We ran ωB97M-V//r2SCAN+rVV10 with a CCSD(T) cluster correction on the reaction H(g) + CH3* → CH4(g) (abstraction by a radical) at a surface Si atom at a step's edge on stepped (000-1) surface of 4H-SiC (bilayer step height), all other surface sites capped by H (next to an H-covered Si atom, in-plane cell area 2.62 nm²) (remark: r2SCAN+rVV10 missed its lab check on barriers) and found that its activation barrier (from the adsorbed state) is 1.05 eV, its transition-state energy (relative to the separated reactants) is 1.05 eV, its reverse barrier (from the adsorbed products) is 2.19 eV and its overall barrier (largest rise from any state to a later one, desorption included) is 1.05 eV.

We ran RPBE//r2SCAN+rVV10 on the ligand transfer F* + B(NMe2)3 → NMe2* + BF(NMe2)2, which hands NMe2 to a top Ga atom (originally bonded to 3 F and 2 O) on fluorinated β-Ga2O3(010) with 11.6 F/nm² (1.37 nm² surface cell) (remark: r2SCAN+rVV10 missed its lab check on barriers; a lower path may exist; the surface is metastable, as it has a lower form) and found that its activation barrier (from the adsorbed state) is 0.78 eV, its transition-state energy (relative to the separated reactants) is 1.44 eV and its reverse barrier (from the adsorbed products) is 1.54 eV.

We ran rev-vdW-DF2//r2SCAN+rVV10 on the reaction N-AlMe2* + NH2 → N-AlMe(NH2)* + Me (ligand's substitution by a radical; following N-H* + AlMe3 → N-AlMe2* + CH4; the grafted Al is bonded to one N and one NH2 of the surface) on AlN(10-10) passivated with NH2 on Al and H on N, one on each top-layer atom (0.93 nm² surface cell) (remark: not checked against measurements) and found that its activation barrier (from the adsorbed state) is 0.83 eV, its transition-state energy (relative to the separated reactants) is 0.45 eV and its reverse barrier (from the adsorbed products) is 1.89 eV.

When the reaction NH2* + H2O2 → OOH* + NH3 (surface group's replacement) on NH2/NH-terminated β-Si3N4(0001) (6.0 and 6.0 nm⁻², respectively) (1.50 nm² supercell) is calculated with rev-vdW-DF2//r2SCAN+rVV10 (remark: not checked against measurements; a higher saddle may lie on the way; the saddle covers only part of the step), the activation barrier (from the adsorbed state) is 1.44 eV, the transition-state energy (relative to the separated reactants) is 0.80 eV and the reverse barrier (from the adsorbed products) is 1.48 eV.

We ran r2SCAN+rVV10 on the reaction Al-O + H2 → Al-H + H-O of one molecule with one Al-O bond in non-crystalline Zr2Al2O7 (for the bond with the lowest-lying transition state identified) (remark: barely checked against measurements; a learned potential made the glass; probably about 0.2 eV too low, to judge by coupled cluster on molecules; the search is unsure in glasses with a metal) and found that its activation barrier (from the molecule's lowest state beside the bond) is 0.33 eV.

We ran HSE06-D3(BJ)//r2SCAN+rVV10 with a ωB97M-V cluster correction on the etch step (*Ge)(*GeH)GeBr2 + HBr(g) → (*Ge)GeBr3 + *GeH2 (HBr breaking the Ge-Ge chain bond; once the site has reacted with 1 HBr) on Ge(110) surface with each topmost Ge atom bonded to one H atom (1.36 nm² surface cell) (remark: r2SCAN+rVV10 missed its lab check on barriers; other bonds change too) and found that its activation barrier (from the adsorbed state) is 1.51 eV, its transition-state energy (relative to the separated reactants) is 1.26 eV, its reverse barrier is 1.20 eV and its overall barrier (largest rise from any state to a later one) is 1.51 eV.

When the etch step (*O)2SiF2 + H2O(g) → (*O)SiF2(OH) + *OH (H2O breaking the Si-O back bond; once the site has reacted with 1 HF) on amorphous SiO2 with a free OH density of 1.4 nm⁻² (Si center, neighbors before reaction F (1.58 Å), F (1.58 Å), O (1.59 Å) and O (1.61 Å), scission of the 1.61 Å bond, 1.45 nm² cell) is calculated with HSE06-D3(BJ)//r2SCAN+rVV10 with a ωB97M-V cluster correction (remark: r2SCAN+rVV10 missed its lab check on barriers; one patch of a glass that a learned potential made; one site of one small amorphous model; the surface is metastable, as it has a lower form), the activation barrier (from the adsorbed state) is 1.33 eV, the transition-state energy (relative to the separated reactants) is 0.86 eV, the reverse barrier is 1.66 eV and the overall barrier (largest rise from any state to a later one) is 1.33 eV.

We ran RPBE//r2SCAN+rVV10 on the etch step COF2(g) → COF (on 1 O) + F (on 1 W) (COF2 breaking its C-F bond) on pristine monoclinic WO3(001) (1.08 nm² surface cell) (remark: not checked against measurements) and found that its activation barrier (from the adsorbed state) is 1.20 eV, its transition-state energy (relative to the separated reactants) is 1.35 eV, its reverse barrier is 0.88 eV and its overall barrier (largest rise from any state to a later one) is 1.35 eV.

When the reaction Me* + H* → CH4 (ligand's removal by adsorbed hydrogen; following CH4 → Me* + H*) on clean Co(0001) (0.84 nm² surface cell) is calculated with RPBE//r2SCAN+rVV10 (remark: not checked against measurements; a higher saddle may lie on the way), the activation barrier is 1.01 eV and the reverse barrier (from the adsorbed products) is 1.42 eV.

When the reaction TiCl4 → TiCl3* + Cl* (dissociative adsorption) on bare Cu2O(111) (1.24 nm² supercell) is calculated with r2SCAN+rVV10 (remark: this method missed its lab check on barriers; other bonds change too), the activation barrier (from the adsorbed state) is 0.33 eV, the transition-state energy (relative to the separated reactants) is -2.77 eV and the reverse barrier is 0.07 eV.

When the etch step (*O)Si(OH)3 + H2O(g) → *OH + Si(OH)4(g) (H2O breaking the last Si-O back bond, with a neighbouring group of the surface as the proton's relay; once the site has reacted with 2 H2O) on amorphous Si2N2O with 1.7 NH2, 3.4 OH and 3.4 NH per nm² (at the Si that starts bonded to O at 1.62, O at 1.62, O at 1.63 and O at 1.63 Å, whose 1.62 Å bond breaks, 1.18 nm² cell) is calculated with r2SCAN+rVV10 (remark: this method missed its lab check on barriers; its edge-sharing tetrahedra may be unusually reactive; one patch of a glass that a learned potential made; one site of one small amorphous model; the surface is metastable, as it has a lower form), the activation barrier (from the adsorbed state) is 1.46 eV, the transition-state energy (relative to the separated reactants) is 0.89 eV, the reverse barrier (from the adsorbed products) is 1.12 eV and the overall barrier (largest rise from any state to a later one, desorption included) is 1.56 eV.

We ran RPBE//r2SCAN+rVV10 on the reaction PH2* + H* → PH* + H2(g) (elimination from an adsorbed fragment; the group's H leaves with the other site's H) at two bonded surface atoms (Ga-PH2 and Sb-H) on otherwise uncovered (110) surface of GaSb (1.58 nm² surface cell) (remark: not checked against measurements; a higher saddle may lie on the way) and found that its activation barrier is 1.17 eV and its reverse barrier (from the adsorbed products) is 0.86 eV.